First-principles data

formula  case  functional  remark  gallium-71 quadrupolar coupling C_Q [MHz]  EFG asymmetry parameter η
a-InGaZnO₄ at a low density of 5.53 g/cm³  Ga atom (bonded to 4 O; 3.84 Å from the defect) at interstitial H (charge -1; as a hydroxyl; nearest metals Ga at 2.4 Å, Zn at 2.5 Å, Zn at 2.5 Å, Zn at 2.9 Å and Ga at 3.1 Å)  r2SCAN  such values missed their lab check; a learned potential made the glass; it may ionize in a larger cell; metals trap two of the electrons, and in HSE06 such forms are almost never as stable as charge +1; includes a lasting rearrangement of the glass; the sign means little, as η is near 1  13.1  0.91